HSE06 on r2SCAN geometries gives an H atom (neighbours In at 1.68 Å (which has 3 O); nearest O at 2.36 and 2.58 Å) at an O vacancy holding one H (charge 0; as H on metal; the missing O was bonded to 2 In and 1 Zn; nearest metals In at 1.9 Å, In at 2.3 Å, Zn at 2.4 Å, In at 3.2 Å and Zn at 3.3 Å) in low-density amorphous InGaZnO4 (5.53 g/cm³) (remark: not checked against measurements; a learned potential made the glass; this form is never the stable one in HSE06) an isotropic part of the ¹H hyperfine tensor of 62 MHz, a ¹H hyperfine interaction along the principal axis of weakest coupling of 60.6 MHz, a middle eigenvalue of the ¹H hyperfine matrix (ordered by magnitude) of 60.7 MHz and a largest-magnitude principal value of the ¹H hyperfine tensor of 64.9 MHz.